## Gd3Sb5O12 in I-43m, cubic
r²SCAN results
effective mass of electrons: 3.90 m_e

## Li4Ti3S8 in R-3m, rhombohedral
r²SCAN results
effective mass of electrons: 0.67 m_e

## TlPbBr2Cl in Cmcm, orthorhombic
r²SCAN+rVV10 results
effective mass of electrons: 0.46 m_e

## CaHCl3 in P2_1/c, monoclinic
r²SCAN+rVV10 results
effective mass of electrons: 6.70 m_e

## Ca2YNbO6 in P2_1/c, monoclinic
r²SCAN results
effective mass of electrons: 1.20 m_e

## K3Tl3CoO8 in R-3m, rhombohedral
r²SCAN results
effective mass of electrons: 0.75 m_e

## KNaTl2Br8 in I-4, tetragonal
r²SCAN+rVV10 results
effective mass of electrons: 0.47 m_e

## Ag5Ni2F12 in C2/m, monoclinic
r²SCAN+U results
effective mass of electrons: 3.10 m_e